Computed values

formula & space group & theory & magnetic moment per atom [μB/atom] \\
\hline
Sn$_2$O$_3$ & R-3 & rev-vdW-DF2 & 0.0 \\
Bi$_2$BaO$_4$ & C2/m & r2SCAN+rVV10 & 0.0 \\
SnBaGeO$_5$ & C2/c & DFT-r2SCAN & 0.0 \\
ScAgSe$_2$ & P2$_1$2$_1$2$_1$ & r2SCAN+rVV10 & 0.0 \\
Pb$_3$Rh$_2$Co & Pmma & DFT-r2SCAN & 0.0 \\
Nb$_2$CeN$_4$ & Pnma & DFT-r2SCAN & 0.0 \\
GaIn$_5$Rh$_6$ & Cmmm & DFT-r2SCAN & 0.0 \\
Sc$_2$AsSe & P6$_3$/mmc & r2SCAN+rVV10 & 0.0 \\
In$_2$Sr$_3$O$_6$ & Pmc2$_1$ & DFT-r2SCAN & 0.0 \\
AlGa$_2$AsTe$_2$Se & Cm & r2SCAN+rVV10 & 0.0 \\
In$_4$LaBa$_3$ & P4/mmm & DFT-r2SCAN & 0.0 \\
ZnMg$_2$Te$_3$ & Cmc2$_1$ & r2SCAN+rVV10 & 0.0 \\